Computed values

Crystal  Space group  measured  Functional  Shear modulus of elasticity [GPa]  Young's modulus E [GPa]
YTa3N6  P21/m  -  LDA  129  335
DyBi2O4Cl  P4/mmm  -  r²SCAN  41  105
WIr2Zn  Pmm2  -  r²SCAN  81  221
ZrTi7N8  Fm-3m  -  GGA-PBEsol  189  468
La3YO6  R-3  -  r²SCAN  46  122
delta′-SrSiO3  -  -  r²SCAN+rVV10  47  120
ZrMo2O8  P-31c  -  r²SCAN+rVV10  18  46
NaTaN2  I-42d  -  r²SCAN  38  97
FeSnF6  P-1  -  r²SCAN+U  20  47
Ni5S8  F-43m  -  r²SCAN+rVV10  39  102
MgAl2Te4  I-4  -  r²SCAN  17  42
theta-TaN  -  TaN (hcp): Young's modulus = 575.6 GPa  r²SCAN  258  624
BaIr3Ga2  P6/mmm  -  r²SCAN  76  196
Sr2SnBi2  Immm  -  r²SCAN  21  53
Ta3Pd2  I4/mmm  -  r²SCAN  65  176
MgTa2O6  P42/mnm  -  r²SCAN  102  260
Rb3YV2O8  P-3m1  -  r²SCAN  26  66
Ba2CaMgAl2F14  C2/c  -  r²SCAN  35  90
CuBe4Al  F-43m  -  r²SCAN  118  272
LiNiFeO4  C2/c  -  r²SCAN+U  56  147
Na2ZrO3  C2/c  -  r²SCAN  70  172
MgSO4·H2O  C2/c  -  r²SCAN+rVV10  32  81
Sr2Cu2In  R-3m  -  r²SCAN+rVV10  15  39
orthorhombic Sb2Se3  -  -  r²SCAN  10  26